formula	case	method	remark	result
Ge at the Σ13 (320)[001] symmetric tilt grain boundary in fcc Cu	Cu substitutional site, 1.3 Å off the boundary plane, 1 solute/0.69 nm²	r²SCAN	this method missed its lab check	segregation energy from a substitutional site in bulk Cu (negative if bound) -0.12 eV
iron at the coincidence interface joining Cu(111) to bcc Ta(110)	interfacial solute density of one atom per 0.78 nm², 14:10 surface cells in coincidence at 10.2°, tantalum layer strained by 3.1% and -2.7%	PBEsol	not checked against measurements; an idealized interface, with no sites tried inside the Ta	segregation energy from a substitutional site in bulk Cu (negative if bound) (most stable site) -0.41 eV
Mg at the coincidence interface of Cu(111) with Al-terminated wurtzite AlN(0001)	one solute atom per 0.72 nm², matched at 13:9 surface cells, rotated by 13.9°, AlN strained by -2.2% and -2.2%	PBEsol	not checked against measurements; an idealized interface, with no sites tried inside the AlN	segregation energy from a substitutional site in bulk Cu (negative if bound) (most stable site) -0.10 eV
Fe impurity at the coincidence interface of (111)-oriented Cu and (0001)-oriented Ru	solute replaces Cu, solute–interface distance 3.2 Å, concentration 1 atom per 0.72 nm², surface meshes matched 13:12, azimuthal rotation 16.1°, epitaxial strains in Ru of -2.7% and -2.7%	r²SCAN	not checked against measurements; an idealized interface, with no sites tried inside the Ru	segregation energy from a substitutional site in bulk Cu (negative if bound) -0.08 eV